Task: estimate the r2SCAN + T-matrix and Boltzmann transport result for N on O's site in alpha-Ga2O3 (R-3c) (charge +5, N relaxed off the site, like an interstitial beside a vacancy, no free-carrier scattering, averaged over directions) (remark: this method missed its lab check on dopants that give free carriers; the defect's scattering is probably a little low).
Answer: lattice heat conductivity for 1 × 10¹⁷ defects per cubic centimetre at 300 K 16.3 W/(m·K), lattice component of the thermal conductivity at 300 K with 1 × 10¹⁸ defects per cm³ 16.2 W/(m·K), κL at 300 K with 1 × 10¹⁹ defects/cm³ 15.1 W/(m·K), phonon thermal conductivity at 300 K and a defect density of 1 × 10²⁰ cm⁻³ 10.4 W/(m·K) and κph (T = 300 K, n_def = 1 × 10²¹ cm⁻³) 4.81 W/(m·K)

Task: estimate the PBEsol (partly with r2SCAN force constants) + T-matrix and Boltzmann transport result for a Fᵢ center in alpha-Al₂O₃ (q = +1, without phonon-carrier scattering, orientational average) (remark: the same calculation in r2SCAN missed its lab check on dopants that give free carriers; the defect's scattering is probably a little low; may not be converged in the phonon mesh).
Answer: lattice heat conductivity for 1 × 10¹⁷ defects per cubic centimetre at 300 K 36.4 W/(m·K), lattice component of the thermal conductivity at 300 K with 1 × 10¹⁸ defects per cm³ 36.3 W/(m·K), κL at 300 K with 1 × 10¹⁹ defects/cm³ 35.2 W/(m·K), phonon thermal conductivity at 300 K and a defect density of 1 × 10²⁰ cm⁻³ 27.8 W/(m·K) and κph (T = 300 K, n_def = 1 × 10²¹ cm⁻³) 13.8 W/(m·K)